Formula; Space group; Method; Remark; Energy relative to the F-43m structure [meV/atom]
InBi; R-3m; PW91; doubtful: it includes the strain energy of another functional's geometry; 77.06